Q: What does DFT (r2SCAN) give for LaFeSi2 in Cmcm?
A: The electric field gradient (EFG) Vzz at lanthanum nuclei is -3.44 ×10²¹ V/m², the electric field gradient asymmetry η at the lanthanum nucleus is 0.82, the magnitude of the La quadrupole coupling constant is 17.1 MHz, the position of the highest-frequency peak in the lanthanum NQR spectrum is 3.41 MHz, the electric field gradient (EFG) Vzz at iron nuclei is -1.36 ×10²¹ V/m² and the electric field gradient asymmetry η at the iron nucleus is 0.45.

Task: estimate the DFT (r2SCAN) result for Zr₄IrCu in P4/mmm.
Answer: electric field gradient (EFG) Vzz at copper nuclei -3.70 ×10²¹ V/m², electric field gradient asymmetry η at the copper nucleus 0.00, magnitude of the Cu quadrupole coupling constant 19.7 MHz and position of the highest-frequency peak in the copper NQR spectrum 9.85 MHz